CoSnS2O8 [P-1] | r2SCAN+U (remark: has imaginary modes; without LO-TO splitting) | top zone-centre optical mode 1218 cm-1
AuLa3GeS7 [P63] | DFT (r2SCAN) (remark: without LO-TO splitting) | top zone-centre optical mode 414 cm-1
CuNi2P2O8 [P-1] | r2SCAN+U (remark: without LO-TO splitting) | top zone-centre optical mode 1106 cm-1
CuFe2(AsO4)2(OH)2 [P-1] | r2SCAN+U (remark: without LO-TO splitting) | top zone-centre optical mode 3582 cm-1